{"compound": "Hf2Mo3Si", "space_group": "P63/mmc", "method": "DFT-r2SCAN", "crystallographic density D_x [g/cm^3]": 10.85, "ΔE vs. competing phases [meV/atom]": 88, "E_coh [eV/atom]": 6.08, "density of states at the Fermi level [per eV per atom]": 0.70}
{"compound": "CaCu2NiV2O8(OH)2", "space_group": "P21", "method": "DFT-r2SCAN", "crystallographic density D_x [g/cm^3]": 4.25, "E_coh [eV/atom]": 5.05}
{"compound": "KTi2SbO6", "space_group": "P-3", "method": "DFT-r2SCAN", "crystallographic density D_x [g/cm^3]": 3.85, "ΔE vs. competing phases [meV/atom]": 40, "E_coh [eV/atom]": 5.63}
{"compound": "TaW2B", "space_group": "I41/amd", "method": "DFT-r2SCAN", "crystallographic density D_x [g/cm^3]": 17.09, "ΔE vs. competing phases [meV/atom]": 17, "E_coh [eV/atom]": 7.96, "density of states at the Fermi level [per eV per atom]": 0.21}
{"compound": "Sc3Nb4C3N4", "space_group": "R-3m", "method": "DFT-PBEsol", "crystallographic density D_x [g/cm^3]": 6.48, "ΔE vs. competing phases [meV/atom]": 27, "density of states at the Fermi level [per eV per atom]": 0.24}
{"compound": "La3PrSn4O14", "space_group": "R-3m", "method": "DFT-r2SCAN", "crystallographic density D_x [g/cm^3]": 6.79, "ΔE vs. competing phases [meV/atom]": 0}
{"compound": "Ir2Pt3P10", "space_group": "P21/c", "method": "DFT-r2SCAN", "crystallographic density D_x [g/cm^3]": 9.08, "ΔE vs. competing phases [meV/atom]": 13, "E_coh [eV/atom]": 5.14}
{"compound": "Ca2Sn3O8", "space_group": "R-3m", "method": "DFT-r2SCAN", "crystallographic density D_x [g/cm^3]": 5.18, "ΔE vs. competing phases [meV/atom]": 27, "E_coh [eV/atom]": 5.15}
{"compound": "MgCd3Te4", "space_group": "P-43m", "method": "r²SCAN+rVV10", "crystallographic density D_x [g/cm^3]": 5.27, "ΔE vs. competing phases [meV/atom]": 2, "E_coh [eV/atom]": 2.61}
{"compound": "TlInO2", "space_group": "R-3m", "method": "r²SCAN+rVV10", "crystallographic density D_x [g/cm^3]": 9.57, "ΔE vs. competing phases [meV/atom]": 57, "E_coh [eV/atom]": 4.07}
{"compound": "zirconium germanate", "space_group": "I41/a", "method": "DFT-r2SCAN", "crystallographic density D_x [g/cm^3]": 6.02, "E_coh [eV/atom]": 6.29}
{"compound": "HfB2O5", "space_group": "P-1", "method": "DFT-r2SCAN", "crystallographic density D_x [g/cm^3]": 5.54, "E_coh [eV/atom]": 7.12}
{"compound": "Ta3C2P", "space_group": "R3m", "method": "DFT-r2SCAN", "crystallographic density D_x [g/cm^3]": 13.17, "ΔE vs. competing phases [meV/atom]": 46, "E_coh [eV/atom]": 7.84, "density of states at the Fermi level [per eV per atom]": 0.25}
{"compound": "LaInBiSb", "space_group": "P21/m", "method": "r²SCAN+rVV10", "crystallographic density D_x [g/cm^3]": 7.98, "ΔE vs. competing phases [meV/atom]": -3, "E_coh [eV/atom]": 3.84, "density of states at the Fermi level [per eV per atom]": 0.25}
{"compound": "V2O5", "space_group": "C2/m", "method": "r²SCAN+U+rVV10", "crystallographic density D_x [g/cm^3]": 3.46, "expt.": "V2O5 (orthorhombic, Pmmn): density 3.35 g/cm³ (theoretical density)"}
{"compound": "MgGeO3", "space_group": "R3c", "method": "r²SCAN+U", "crystallographic density D_x [g/cm^3]": 5.09, "expt.": "MgGeO3 (ilmenite, R-3): density 4.97 g/cm³"}
{"compound": "ZrNbCN", "space_group": "P4/mmm", "method": "DFT-r2SCAN", "crystallographic density D_x [g/cm^3]": 7.46, "ΔE vs. competing phases [meV/atom]": 64, "E_coh [eV/atom]": 7.35, "density of states at the Fermi level [per eV per atom]": 0.36}
{"compound": "TiW3Cu", "space_group": "P4/nmm", "method": "DFT-r2SCAN", "crystallographic density D_x [g/cm^3]": 14.58, "ΔE vs. competing phases [meV/atom]": 2, "E_coh [eV/atom]": 6.59, "density of states at the Fermi level [per eV per atom]": 0.40}
{"compound": "BiCuTe2", "space_group": "P3m1", "method": "DFT-r2SCAN", "crystallographic density D_x [g/cm^3]": 7.39, "ΔE vs. competing phases [meV/atom]": 39, "E_coh [eV/atom]": 2.84}
{"compound": "AgCuAl2Te4", "space_group": "I-4", "method": "r²SCAN+rVV10", "crystallographic density D_x [g/cm^3]": 5.34, "ΔE vs. competing phases [meV/atom]": 7, "E_coh [eV/atom]": 3.49}
{"compound": "Cs2LiRh2ZnAs2Se2", "space_group": "P-4m2", "method": "DFT-r2SCAN", "crystallographic density D_x [g/cm^3]": 5.71, "ΔE vs. competing phases [meV/atom]": 8, "E_coh [eV/atom]": 3.60, "density of states at the Fermi level [per eV per atom]": 0.16}
{"compound": "Co3NiSi4", "space_group": "R3", "method": "DFT-r2SCAN", "crystallographic density D_x [g/cm^3]": 6.79, "ΔE vs. competing phases [meV/atom]": 13, "E_coh [eV/atom]": 5.15, "density of states at the Fermi level [per eV per atom]": 0.41}
{"compound": "CaZn2", "space_group": "P63/mmc", "method": "DFT-r2SCAN", "crystallographic density D_x [g/cm^3]": 4.86, "ΔE vs. competing phases [meV/atom]": 20, "E_coh [eV/atom]": 1.98, "density of states at the Fermi level [per eV per atom]": 0.45}
{"compound": "CaBi3Ge3As5O24", "space_group": "P3", "method": "DFT-r2SCAN", "crystallographic density D_x [g/cm^3]": 6.41, "ΔE vs. competing phases [meV/atom]": 20, "E_coh [eV/atom]": 4.50}